Computed values

## cubic diamond (carbon), pair made of a substitutional Be impurity and a substitutional Si impurity, charge -1, spin 1/2, about C3v symmetry, nucleus: C with 3 C at 1.52 Å and 1 Si at 1.75 Å, 1.75 Å from the atom with the most spin, mean of 3 alike
r2SCAN on HSE06 geometries results
remark: in a test radical the isotropic part was over 25% off the all-electron value
isotropic ¹³C hyperfine coupling constant: 10.4 MHz
dipolar ¹³C hyperfine coupling constant T (A∥ = a_iso + 2T): 2.28 MHz